At the HSE level, Ag2SiP2 in I-42d shows a cell volume per atom of 18.9 Å3/atom. According to r2SCAN+U, at the ground state's structure, orthorhombic GdAlO3 has an estimated depth of the Ce³⁺ 5d level below the conduction band edge of 0.10 eV. At the HSE level, Pb2ZrTiO6 in I4mm shows a minimum vertical separation between the two lowest conduction bands near the CBM (HSE06, up to 5 eV) of 0.32 eV. At the r2SCAN+rVV10 level, Ag2HgGeTeS3 in P1 shows a net magnetic moment μ of 0.00 μB/atom.